First-principles data

When C₈H₂₂N₂O₂₀ [P-1] is calculated with r2SCAN+D3(BJ) (remark: doubtful), the hole mass (harmonic mean over directions) is 6.429 m_e. We ran HSE on CaGa₂SiO₆ [Cc] and found that its computed smallest direct gap is 5.278 eV. We ran GGA-PBEsol on the Zr-Ti-V-Ag compound Zr₆TiV₃Ag₂ [I4mm] (remark: doubtful) and found that its energy of formation is 0.06 eV per atom. We ran GGA-PBEsol on manganese aluminum boride (Mn₃AlB₄) [Pmmm] ((001) in-plane biaxial strain of -1%) and found that its longest distance from B to its first shell of neighbours is 1.734 Å and its strain normal to the (001) plane is 0.747 %. When magnesium yttrium oxide (Mg₂Y₂O₅) [P6₃/mmc] is calculated with GGA-PBEsol, the shear modulus (Hill average) is 50.02 GPa, the Young's modulus (Hill average) is 132.5 GPa, the elastic constant C11 is 213.1 GPa, the elastic constant C12 is 133.9 GPa and the elastic constant C13 is 63.10 GPa. We ran optPBE-vdW on C20H8N2S4 [P21] and found that its computed smallest direct gap is 1.746 eV. When A15 Mo3Al [Pm-3n] (+2.25% biaxial strain in the (111) plane, other dimensions held) is calculated with r²SCAN, the energy relative to the unstrained cell is 24.00 meV/atom and the mean in-plane stress, positive in tension is 10.99 GPa. When ThCuPO [P4/nmm] is calculated with r²SCAN, the energy of formation is -2.21 eV per atom. When bismuth indium sulfide (Bi₃InS₆) [R-3m] (ordering with R-3m symmetry, 0% of pairs unlike) is calculated with HSE06+D3(BJ), the computed band gap is 1.02 eV. We ran SevenNet-0 (machine-learned potential) on cesium rubidium rhodium oxide (CsRb₂RhO₄) [I-4m2] and found that its elastic constant C44 is 7.16 GPa, its Poisson's ratio (Hill average) is 0.321, its longitudinal speed of sound in a polycrystal is 3.111 km/s, its transverse speed of sound in a polycrystal is 1.596 km/s and its elastic Debye temperature is 188.7 K. We ran WC on the Au-In-Bi compound Au₃InBi [P3m1] and found that its volume is 22.8 Å³ per atom. When YTeSe2O [P4/nmm] is calculated with mBEEF (remark: doubtful: it includes the strain energy of another functional's geometry), the energy of formation is -1.66 eV per atom. When SbGa₃P₂As₂ [Cm] is calculated with r2SCAN+D3(BJ), the density of states within about 0.2 eV of the Fermi level is 0.046 states/eV per atom. We ran vdW-DF-cx on the Y-Fe-Ni compound YFe₃Ni₂ [P6/mmm] and found that its density of states within about 0.2 eV of the Fermi level is 1.093 states/eV per atom, its spin polarisation near the Fermi level is -42.08 % and its largest spin moment on one atom is 2.162 μB. We ran GGA-PBEsol on ordered BeZnS₁.₅Se₀.₅ [P3m1] and found that its hole mass (harmonic mean over directions) is 0.433 m_e, its shear modulus (Hill average) is 42.06 GPa, its Young's modulus (Hill average) is 107.5 GPa, its elastic constant C11 is 134.1 GPa and its elastic constant C12 is 54.47 GPa. We ran r²SCAN on CuAl₂PSe₂ [I-4m2] and found that its hole mass (harmonic mean over directions) is 0.547 m_e. When potassium silver mercury sulfide (KAgHgS₂) [C2/m] is calculated with DFT-LDA (remark: doubtful: it includes the strain energy of another functional's geometry), the energy of formation is -0.54 eV per atom. When Ba₂Ca₂SbBiSe [I4mm] is calculated with HSE, the volume is 37.7 Å³ per atom. We ran r²SCAN on C₄H₉NO₄Se [Pc] (at a pressure of 1 GPa) and found that its mean electron mass is 2.60 electron masses. We ran MS2 on ordered Sn₀.₄Ge₀.₃Si₀.₃ [Imm2] ((001) in-plane biaxial strain of -4.5%) and found that its density of states within about 0.2 eV of the Fermi level is 0.109 states/eV per atom, its energy relative to the unstrained cell is 40.02 meV/atom and its mean in-plane stress, positive in tension is -5.424 GPa. When Li3N [P6/mmm] (+1% biaxial strain in the (0001) plane) is calculated with r2SCAN+D4, the energy relative to the unstrained cell is 1.100 meV/atom and the mean in-plane stress, positive in tension is 1.583 GPa. We ran HSE on Mg3Cd2S2Te3 [Cm] and found that its computed band gap is 2.07 eV. We ran GGA-PBEsol on tungsten sulfide (W₅S₆) [P-31c] (cell parameters taken from Cr₅S₆) and found that its density of states within about 0.4 eV of the Fermi level is 0.719 states/eV per atom. When the Co-Ni-Pt compound Co₄NiPt₃ [Cm] (cell parameters taken from Co₄PdPt₃) is calculated with r²SCAN, the density of states within about 0.2 eV of the Fermi level is 0.740 states/eV per atom, the spin polarisation near the Fermi level is -63.58 % and the largest spin moment on one atom is 2.117 μB. When sodium titanium nitride (Na₂TiN₂) [P-3m1] is calculated with GGA-PBEsol, the computed band gap is 0.00 eV. When ordered In₀.₇₅Ga₀.₂₅P [Amm2] ((001) in-plane biaxial strain of +1.5%) is calculated with PET-OMat-S (machine-learned potential), the volume is 25.4 Å³ per atom. When AgAu5P [P4/mmm] is calculated with r²SCAN, the density of states within about 0.2 eV of the Fermi level is 0.314 states/eV per atom. We ran HSEsol on the Cd-Ta-Ni compound CdTaNi₂ [P4/mmm] and found that its volume is 14.5 Å³ per atom. We ran r²SCAN on the Ce-Ni-Al compound CeNi₂Al₃ [P6/mmm] and found that its volume is 16.0 Å³ per atom. We ran GGA-PBEsol on the Ti-Fe-Ni compound Ti₅Fe₄Ni [P4/mmm] (remark: without LO-TO splitting) and found that its top optical phonon is 376 cm⁻¹. We ran r2SCAN+rVV10 on cobalt germanide (Co₂Ge) [P-62m] and found that its volume is 11.5 Å³ per atom. We ran GGA-PBEsol on the Hf-Cd-Bi compound Hf₆CdBi₂ [P-62m] and found that its bulk modulus is 115 GPa.